Calculated properties

ωB97M-V/SMD//B3LYP-D4 gives TaO(OH)$_2$-OTaO(OH)$_2$ + H$_2$O$_2$ (aq), TS3 of Ta-O cleavage, Ta$_2$O$_5$ cluster model, O-O bond of H$_2$O$_2$ preserved (3 further explicit waters, etchant at 1 mol/L, a path on which the metal first binds the new group; at this point: 2 H transfers) a WBI(Ta–O_leaving) of 0.71, a net atomic charge of the tantalum centre from intrinsic atomic orbitals of 1.95 e and an IAO partial charge of the leaving oxygen atom of -0.85 e.
ωB97M-V/SMD//B3LYP-D4 gives the second intermediate species formed when an aqueous HF$_2$⁻ ion breaks the tantalum–oxygen bond of the Ta$_2$O$_5$ model compound TaO(OH)$_2$-OTaO(OH)$_2$ (6 further explicit waters, etchant at 1 mol/L, a path on which the metal first binds the new group; at this point: with the bond whole and a new group other than water on the metal) a WBI(Ta–O_leaving) of 1.13, a net atomic charge of the tantalum centre from intrinsic atomic orbitals of 2.03 e and an IAO partial charge of the leaving oxygen atom of -0.79 e.
ωB97M-V/SMD//B3LYP-D4 gives the third intermediate (INT3) in the aqueous cleavage of the Ta-O bond of TaO(OH)$_2$-OTaO(OH)$_2$, a cluster model of Ta$_2$O$_5$, by the HF$_2$⁻ anion (3 further explicit waters, etchant at 1 mol/L, a path on which the metal first binds the new group; at this point: with the bond whole and a new group other than water on the metal) a WBI(Ta–O_leaving) of 1.01.